Computed values

We ran r²SCAN+U on Sr2PuVO6 in P21/c and found that its magnitude of the spin contribution to the plutonium magnetic moment in the presence of SOC is 3.33 μ_B, its magnitude of the spin contribution to the vanadium magnetic moment in the presence of SOC is 0.84 μ_B and its total spin mag. moment incl. SO coupling is 4.84 μB per formula unit.

We ran DFT-r2SCAN on ScMnRu in No. 74 and found that its interband contribution to ε2 at 0.5 eV is 73, its interband contribution to ε2 at 0.75 eV is 49, its interband contribution to ε2 at 1 eV is 37, its interband contribution to ε2 at 1.25 eV is 34, its interband contribution to ε2 at 1.5 eV is 32 and its interband contribution to ε2 at 2 eV is 24.